one-shot HSE06 on r²SCAN+rVV10 orbitals and geometries predicts that an unsupported 2-cation-layer HfO2 (101) slab cleaved from the tetragonal P42/nmc phase (indexed on a 3.6 × 3.6 × 5.2 Å cell, with 4 H2O taken up on each face per 45 Å² cell) (remark: not checked against measurements) has a bulk energy of the parent phase with respect to monoclinic P21/c bulk of 155.5 meV per cation.
one-shot HSE06 on r²SCAN+rVV10 orbitals and geometries gives a free-standing (010) film of 2 cation layers cut from polar orthorhombic (Pca21) ZrO2 (polar axis c, bare) (remark: not checked against measurements) a bulk energy of the parent phase with respect to monoclinic P21/c bulk of 62.4 meV per cation.